Formula	Symmetry	Case	Theory	Remark	Result
Cu	Fm-3m	N_i–P_Cu defect pair, 108-site supercell, 4.02 Å apart, sharing 1 host neighbour, N beside 6 Cu	r²SCAN	not checked against measurements; may not be converged with the k-mesh	binding energy (positive if they attract) -0.022 eV
aqueous [Ru(HO2)(OH)3(H2O)2] complex	-	octahedral, triplet, ligand bound by 1 O, protonated at O; ligand, in any protonation state: peroxide	ωB97M-V/SMD//B3LYP-D4 with no outer waters	-	Wiberg bond order from Ru to the ligand's O 0.70; lowest Wiberg bond order from Ru to hydroxide 0.63; highest Wiberg bond order from Ru to hydroxide 0.70; Wiberg bond order from Ru to water 0.24
the gas-phase dissociative ionization e⁻ + GaMe(Me-amd) → GaMe⁺ + Me-amd + 2 e⁻	-	Me-amd: N,N'-dimethylacetamidinato	ωB97M-V//ωB97X-D3(BJ)	not checked against measurements	thermochemical threshold energy at 0 K 10.00 eV
a-GaZnO (Ga:Zn = 1:5)	-	Zn atom (neighbours O at 1.92, 1.97 and 2.00 Å; H at 1.67 Å; nearest metal Zn at 2.97 Å; 1.67 Å from the defect) at an O vacancy holding one H (charge +1; as H on metal; the missing O was bonded to 4 Zn; nearest metals Zn at 1.7 Å, Zn at 2.1 Å, Zn at 2.8 Å, Zn at 3.2 Å and Zn at 3.6 Å)	r²SCAN	not checked against measurements; a learned potential made the glass; includes a lasting rearrangement of the glass; without the cell's charged background, about 0.2 eV higher per unit of positive charge; with the core hole its sign may differ	initial-state Zn 1s binding-energy shift (relative to its element's mean in the defect-free film) 0.31 eV; initial-state Zn 1s binding-energy shift (relative to the same atom without the defect) 0.48 eV
an isolated pair of neutral Se and Hf atoms	-	lowest electronic state found, relative to the separate atoms	scalar-relativistic CCSD(T)	not checked against measurements; lacks spin-orbit coupling, which matters here	interaction energy (1.8 Å apart) 0.691 eV; interaction energy (2 Å apart) -3.753 eV; interaction energy (2.2 Å apart) -5.253 eV
HfO2	Pca21	interstitial Cr, with the pure elements as reservoirs	HSE	a lower state may be missing; a hybrid suits this metal reservoir poorly; not checked against measurements	formation energy with Fermi level at valence band top (charge 0) 5.53 eV
W on Hf's site in free-standing monolayer 1T-HfSe2	-	-	HSE	-	highest stable charge 1 e; lowest stable charge -1 e
pristine ruthenium (0001) substrate	-	surface Ru atom (bonded to 9 Ru, and to C of the adsorbate; level with the adsorbate-free surface's top heavy atom; one of 6 alike) beside reacted AlMe3 (split into CH3Al (on Ru) and 2 × CH3 (on Ru)), coverage 0.99 per nm²	RPBE ΔSCF on r²SCAN+rVV10 geometries	its lab check passed, but had no case like this; other products may be lower	core-level Ru 3d5/2 binding energy (from the Fermi level, calibrated to one measured line) 279.74 eV; core-level Ru 3d5/2 binding-energy shift (relative to the substrate's own line) -0.25 eV
layered hexagonal (held flat) GaN with Mg on 25% of the cation sites and Hf on 25% of the cation sites	-	stress-free, one quasi-random Ga24Mg12Hf12N48 cell	r²SCAN+rVV10	not checked against measurements	energy relative to the wurtzite phase 115.2 meV per formula unit
Mo((CH3)3CN)(N(CH3)2) adsorbed on Mo(111)	-	-	rev-vdW-DF2	this method missed its lab check	formation energy (against Mo(s), CH4(g), NH3(g) and H2(g)) 1.46 eV
interstitial Al atom in densified a-SiO2	-	charge 0, mean over cells	r²SCAN	not checked against measurements; the glass is a bond-switching model	barrier to migrate 10 Å from its lowest site 2.93 eV
amorphous In2O3	-	O atom (bonded to 4 In at 2.12 to 2.32 Å), defect-free, quenched sample 2	r²SCAN with semicore states	such values missed their lab check; a learned potential made the glass	quadrupole coupling C_Q of ¹⁷O -1.49 MHz
Hf0.5Zr0.5O2:Sb (Pca2₁, 6.25% cation-site substitution, 1.56% of O sites vacant for charge balance)	-	stress-free, one quasi-random Hf15Zr15Sb2O63 cell, uniform polarization reversal with oxygen crossing the cation planes, through Pbcm	r²SCAN+rVV10	this method missed its lab check; real films switch at far lower fields	intrinsic coercive field from the path's steepest slope (forward) 14.8 MV/cm; intrinsic coercive field from the path's steepest slope (backward) 15.2 MV/cm
the gas-phase dissociative electron attachment e⁻ + RuF2Cl2 → RuFCl2 + F⁻	-	-	PBE0-D3(BJ)//ωB97X-D3(BJ)	not checked against measurements; a ground state's spin is unsure	thermochemical threshold energy at 0 K -0.13 eV
4H-SiC	P63mc	B(Si)–V(C) pair, 4H polytype, charge +1, on the C site with 4 Si at 1.88 to 1.90 Å and the Si site with 4 C at 1.89 to 1.90 Å, atom: Si with 3 C at 1.86 to 1.87 Å, 1.9 Å from the defect	r²SCAN ΔSCF	such values missed their lab check; the frozen core may make Si's shifts 10 to 20% too large	core-level Si 2p binding-energy shift (relative to the same site in the perfect crystal) 0.47 eV; core-level Si 2p binding-energy shift (relative to the mean over Si's sites in the perfect crystal) 0.46 eV; initial-state part of the Si 2p shift (relative to the same site in the perfect crystal) 0.94 eV; final-state (screening) part of the Si 2p shift (relative to the same site in the perfect crystal) -0.47 eV
decomposition Ni(CH2CHCH2)2* → Ni(CH2CHCH2)(CH2CCH2)* + H* over Ni-terminated δ-Ni2Si(100), indexed with b < a < c	-	-	optB88-vdW//rev-vdW-DF2	this method puts whole depositions too far uphill	reaction energy (each species adsorbed separately) 0.20 eV
gas-phase ion-pair formation e⁻ + GaCl(OMe) → GaCl⁻ + OCH3⁺ (rearranged) + e⁻	-	-	B2GP-PLYP-D3(BJ)//ωB97X-D3(BJ)	not checked against measurements	thermochemical threshold energy at 0 K 8.53 eV
additional lanthanum atom in an amorphous SiBCN matrix containing 8% hydrogen	-	mean over cells' lowest sites	r²SCAN+rVV10 on r²SCAN geometries	not checked against measurements; the glass is a bond-switching model; the guest binds to a flaw of the glass in some cells; a charge between them is left out, as it didn't stay on the guest	transition level above valence band (+3/+1) 0.53 eV
Ga-Lu co-doped wurtzite AlN with 16.7% Ga and 16.7% Lu on the cation sites	-	stress-free, one quasi-random Al32Ga8Lu8N48 cell, single domain	LDA	not checked against measurements	piezoelectric constant e33 1.80 C/m²; piezoelectric constant e31 -0.66 C/m²; piezoelectric constant e15 -0.35 C/m²; piezoelectric constant e31,f of a clamped film -1.44 C/m²
t-phase Hf0.5Zr0.5O2 (P42/nmc) with 6.25% Al (cation-site basis) and 1.56% compensating O vacancies (O-site basis)	-	stress-free, one quasi-random Hf15Zr15Al2O63 cell	r²SCAN+rVV10	this method missed its lab check	energy relative to the polar Pca21 phase 13.8 meV per formula unit
gaseous CoI(CO)2	-	name: dicarbonyliodocobalt	B2GP-PLYP-D3(BJ)//ωB97X-D3(BJ)	not checked against measurements; lacks the spin-orbit correction	vertical ionization energy 8.71 eV
reaction Rh(EtCp)* → Rh* + (EtCp)* on Rh(211)	-	-	rev-vdW-DF2	this method missed its lab check; an earlier saddle may be higher	activation barrier from the adsorbed reactant 0.59 eV
an isolated pair of neutral K and Ba atoms	-	lowest electronic state found, relative to the separate atoms	scalar-relativistic ωB97M-V	not checked against measurements	interaction energy (2 Å apart) 8.366 eV; interaction energy (2.2 Å apart) 4.830 eV; interaction energy (2.4 Å apart) 2.944 eV; interaction energy (2.6 Å apart) 1.927 eV; interaction energy (2.8 Å apart) 1.345 eV; interaction energy (3 Å apart) 0.981 eV
amorphous indium gallium zinc oxide with an atomic ratio of In:Ga:Zn = 2:1:2	-	O atom (of a hydroxyl; neighbours Zn at 1.97 Å (which has 5 O), In at 2.25 Å (6 O); H at 0.983 Å; 0.98 Å from the defect) at interstitial H (charge +1; as a hydroxyl; nearest metals Ga at 2.3 Å, Zn at 2.5 Å, In at 2.5 Å, Ga at 2.6 Å and Zn at 2.9 Å), 1 eV broadening, energy scale calibrated to ZnO's measured peak	r²SCAN with a full core hole	such values missed their lab check; a learned potential made the glass	onset of the O K-edge absorption (where the cross-section reaches 0.25 Mb) 533.37 eV; centroid of the O K-edge absorption (over 528 to 548 eV) 539.30 eV; peak energy of the O K-edge absorption (the only peak) 537.3 eV